Simulation summary

When an Al dopant on a Zr site neighboring a C dopant on an O site (AlZr–CO) in m-zirconium(IV) oxide (charge +3, at a 3-fold site of O, C1 symmetry, local vibrational mode: the highest of 3, mainly a stretch of O-C) is calculated with HSE06 at r2SCAN's lattice (remark: its lab check passed, but had no case like this), the harmonic vibrational frequency is 1525 1/cm.
When Sn on Si's site next to interstitial N in diamond cubic Si (space group Fd-3m) (charge -1, Cs symmetry, local vibrational mode: the highest of 3) is calculated with RPBE at r2SCAN's lattice, the vibrational wavenumber in the harmonic approximation using a cell with 64 sites and a single k point is 900 1/cm.
When the band of the bend of OH bonded to Si (one mode per cell) at the reacting site after the step O-H* + GaMe3 → O-GaMe2* + CH4 on hydroxylated (101) face of α-cristobalite SiO2 with 4.9 OH nm⁻² present as single silanols (1.6 nm² cell) is calculated with rev-vdW-DF2 (remark: such values missed their lab check in r2SCAN+rVV10; the product may have lower forms), the harmonic frequency is 1020 1/cm.
We ran DFT-PBEsol on the band of the rock of CH3 bonded to N (mixed with the antisymmetric N-C stretch of CH3 bonded to N; the 2nd highest in wavenumber of 3 such; 10 modes per cell) at the reacting site after the step N-H* + Hf(NMe2)4 → N-Hf(NMe2)3* + HNMe2 on β-phase Si3N4 (0001) surface with areal densities of 6.0 NH2/nm² and 6.0 NH/nm² (1.5 nm² cell) (remark: such values missed their lab check in r2SCAN+rVV10; the product may have lower forms) and found that its intensity-weighted average harmonic wavenumber is 1088 1/cm.
We ran DFT-r2SCAN on a C dopant on an O site neighboring a Nb dopant on a Hf site (CO–NbHf) in monoclinic hafnium(IV) oxide (charge +2, at a 3-fold site of O, C1 symmetry, local vibrational mode: the only one, mainly a stretch of O-C) (remark: its lab check passed, but had no case like this) and found that its harmonic vibrational frequency is 960 1/cm, its harmonic frequency with ¹³C substituted for ¹²C at the defect C atom is 938 1/cm and its harmonic LVM frequency with one ¹⁶O located 1.42 Å from the defect C replaced by ¹⁸O is 943 1/cm.
When a gain peak (mostly the antisymmetric deformation of CH3 bonded to O) in the infrared difference spectrum (after less before, reacting groups only, field normal to the surface, 20 cm-1 line width) of the step O-H* + Hf(OMe)4 → O-Hf(OMe)3* + MeOH on hydroxylated α-Al2O3(0001) with a bridging OH density of 15.3 nm⁻² (1.4 nm² cell) is calculated with r2SCAN+rVV10 (remark: such values missed their lab check in r2SCAN+rVV10; the product may have lower forms), the harmonic frequency is 1485 1/cm.
We ran ωB97X-D3(BJ) on gaseous MoO2Cl⁻ (triplet, anion of: chlorodioxomolybdenum) (remark: a ground state's spin is unsure) and found that its ω_1 (harmonic, 6 modes in ascending order) is 120 1/cm, its ω_2 (harmonic, 6 modes in ascending order) is 143 1/cm, its ω_3 (harmonic, 6 modes in ascending order) is 261 1/cm, its ω_4 (harmonic, 6 modes in ascending order) is 373 1/cm, its ω_5 (harmonic, 6 modes in ascending order) is 909 1/cm and its ω_6 (harmonic, 6 modes in ascending order) is 982 1/cm.
We ran rev-vdW-DF2 on the band of the up-and-down vibration of H bonded to three Ru (mixed with the in-plane vibration of H bonded to three Ru; one mode per cell) at the reacting site before the step Me* + H* → CH4 (earlier: CH4 dissociates at a bond to H) on bare Ru(0001) (1.0 nm² cell) (remark: such values missed their lab check in r2SCAN+rVV10) and found that its harmonic frequency is 1144 1/cm.
We ran DFT-r2SCAN on an Al dopant on a Zr site neighboring H at an interstitial site (Al(Zr)–H(i)) in hafnium zirconate (space group Pc, No. 7) (polar orthorhombic phase, Hf and Zr in alternate (001) planes, charge -2, C1 symmetry, local vibrational mode: the 3rd highest of 3) and found that its harmonic vibrational frequency is 1106 1/cm, its vibrational wavenumber in the harmonic approximation using a cell with 96 sites and a single k point is 1124 1/cm, its harmonic vibrational frequency of the deuterated defect (H → D) is 816 1/cm and its harmonic LVM frequency with one ¹⁶O located 2.28 Å from the defect H replaced by ¹⁸O is 1104 1/cm.
When the band of the antisymmetric N-H stretch of NH2 bonded to Al and Hf (one mode per cell) at the reacting site after the step N-H* + HfCl4 → N-HfCl3* + HCl on saturated AlN(10-10) with one Al–NH2 bond per topmost Al and one N–H bond per topmost N (0.9 nm² cell) is calculated with HSE06-D3(BJ) (remark: the product may have lower forms), the harmonic frequency is 3535 1/cm.
We ran ωB97X-D3(BJ) on gaseous Li(OH)⁺ (doublet, cation of: hydroxolithium) and found that its ω_1 (harmonic, 3 modes in ascending order) is 208 1/cm, its ω_2 (harmonic, 3 modes in ascending order) is 478 1/cm and its ω_3 (harmonic, 3 modes in ascending order) is 3720 1/cm.
We ran ωB97X-D3(BJ) on gaseous RuCl(OH) (name: chloro(hydroxo)ruthenium) and found that its ω_1 (harmonic, 6 modes in ascending order) is 93 1/cm, its ω_2 (harmonic, 6 modes in ascending order) is 107 1/cm, its ω_3 (harmonic, 6 modes in ascending order) is 387 1/cm, its ω_4 (harmonic, 6 modes in ascending order) is 493 1/cm, its ω_5 (harmonic, 6 modes in ascending order) is 673 1/cm and its ω_6 (harmonic, 6 modes in ascending order) is 3927 1/cm.
When gaseous Ti(SH)⁺ (triplet, cation of: (sulfanyl)titanium) is calculated with ωB97X-D3(BJ), the ω_1 (harmonic, 3 modes in ascending order) is 458 1/cm, the ω_2 (harmonic, 3 modes in ascending order) is 490 1/cm and the ω_3 (harmonic, 3 modes in ascending order) is 2705 1/cm.
When B on Ga's site next to a vacancy of Ga in wurtzite GaN (space group P63mc) (charge -3, C1 symmetry, further mode above the host's phonon bands: the 2nd highest of 2, largest on an N with 3 Ga as neighbours) is calculated with DFT-r2SCAN (remark: the defect has a further local mode, which wasn't calculated; further local modes may be missing), the harmonic vibrational frequency is 792 1/cm.
We ran DFT-r2SCAN on N at an interstitial site neighboring N at an interstitial site (N(i)–N(i)) in 4H-carborundum (4H polytype, charge -2, Cs symmetry, local vibrational mode: the 4th highest of 6 found about its light atoms, mostly of atoms other than the defect's N and N) (remark: further local modes may be missing) and found that its harmonic vibrational frequency is 1018 1/cm, its harmonic wavenumber ν̃ with both of the defect's nitrogen-14 atoms replaced by nitrogen-15 is 1016 1/cm and its harmonic vibrational frequency with carbon-13 substituted for carbon-12 at a neighbouring site 1.44 Å from the defect's nitrogen atom is 993 1/cm.
When the band of the antisymmetric deformation of CH3 bonded to C (6 modes per cell) at the reacting site after the step AsH2C(CH3)3(g) → AsHC(CH3)3* + H* (at two bonded surface atoms (bare Al and bare As)) on clean AlAs(110) (1.4 nm² cell) is calculated with rev-vdW-DF2 (remark: the product may have lower forms), the intensity-weighted average harmonic wavenumber is 1435 1/cm.
We ran ωB97X-D3(BJ) on gaseous SiH2I (name: iodosilyl radical) and found that its ω_1 (harmonic, 6 modes in ascending order) is 389 1/cm, its ω_2 (harmonic, 6 modes in ascending order) is 599 1/cm, its ω_3 (harmonic, 6 modes in ascending order) is 676 1/cm, its ω_4 (harmonic, 6 modes in ascending order) is 923 1/cm, its ω_5 (harmonic, 6 modes in ascending order) is 2219 1/cm and its ω_6 (harmonic, 6 modes in ascending order) is 2248 1/cm.
We ran ωB97X-D3(BJ) on gaseous TaCl2Br⁻ (quartet, anion of: bromodichlorotantalum) and found that its ω_1 (harmonic, 6 modes in ascending order) is 39 1/cm, its ω_2 (harmonic, 6 modes in ascending order) is 54 1/cm, its ω_3 (harmonic, 6 modes in ascending order) is 71 1/cm, its ω_4 (harmonic, 6 modes in ascending order) is 225 1/cm, its ω_5 (harmonic, 6 modes in ascending order) is 326 1/cm and its ω_6 (harmonic, 6 modes in ascending order) is 332 1/cm.
When gaseous WOS⁺ (doublet, cation of: oxosulfidotungsten) is calculated with ωB97X-D3(BJ), the ω_1 (harmonic, 3 modes in ascending order) is 314 1/cm, the ω_2 (harmonic, 3 modes in ascending order) is 607 1/cm and the ω_3 (harmonic, 3 modes in ascending order) is 1114 1/cm.
When gaseous P4⁻ (doublet, anion of: tetraphosphorus) is calculated with ωB97X-D3(BJ), the ω_1 (harmonic, 6 modes in ascending order) is 232 1/cm, the ω_2 (harmonic, 6 modes in ascending order) is 366 1/cm, the ω_3 (harmonic, 6 modes in ascending order) is 447 1/cm, the ω_4 (harmonic, 6 modes in ascending order) is 462 1/cm, the ω_5 (harmonic, 6 modes in ascending order) is 500 1/cm and the ω_6 (harmonic, 6 modes in ascending order) is 635 1/cm.
When gaseous RuOCl⁺ (singlet, cation of: chlorooxoruthenium) is calculated with ωB97X-D3(BJ), the ω_1 (harmonic, 3 modes in ascending order) is 150 1/cm, the ω_2 (harmonic, 3 modes in ascending order) is 496 1/cm and the ω_3 (harmonic, 3 modes in ascending order) is 1213 1/cm.
When the band of the Si-H stretch of SiH2 bonded to two Si (2 modes per cell) at the reacting site after the step Si2H6(g) → Si2H5* + H* (at the two atoms of one dimer (bare Si and bare Si)) on clean Si0.75Ge0.25(001)-2×1 (2.4 nm² cell) is calculated with r2SCAN+rVV10 (remark: the product may have lower forms), the intensity-weighted average harmonic wavenumber is 2182 1/cm, the anharmonic frequency (Morse estimate) is 2104 1/cm and the harmonic wavenumber ν̃ of the deuterated analogue (D instead of H) is 1567 1/cm.
We ran ωB97X-D3(BJ) on gaseous GaBrI⁺ (singlet, cation of: bromoiodogallium) and found that its ω_1 (harmonic, 4 modes in ascending order) is 82 1/cm, its ω_2 (harmonic, 4 modes in ascending order) is 83 1/cm, its ω_3 (harmonic, 4 modes in ascending order) is 223 1/cm and its ω_4 (harmonic, 4 modes in ascending order) is 453 1/cm.
When gaseous GaO2⁻ (singlet, anion of: gallium dioxide) is calculated with ωB97X-D3(BJ), the ω_1 (harmonic, 4 modes in ascending order) is 225 1/cm, the ω_2 (harmonic, 4 modes in ascending order) is 228 1/cm, the ω_3 (harmonic, 4 modes in ascending order) is 798 1/cm and the ω_4 (harmonic, 4 modes in ascending order) is 946 1/cm.